Calculated properties

At the r²SCAN level, an O vacancy holding one H (charge +1) in amorphous In-Ga oxide (In:Ga = 2:1) (remark: not checked against measurements; a learned potential made the glass; with the core hole its sign may differ; some sites aren't minima in HSE06; some sites include a lasting rearrangement of the glass) shows a 1σ of the initial-state O 1s ΔBE across 24 sites (mean over O within 4 Å of the defect, vs. the same atoms without the defect) of 0.10 eV. According to r²SCAN, interstitial H (charge +1) in amorphous In-Ga-Zn oxide (In:Ga:Zn = 1:4:1) (remark: not checked against measurements; a learned potential made the glass; with the core hole its sign may differ; some sites include a lasting rearrangement of the glass) has an O 1s initial-state core-level shift, 1σ across 32 sites, per-site mean over non-hydroxyl O within 4 Å of the defect, relative to the same atoms without the defect of 0.06 eV.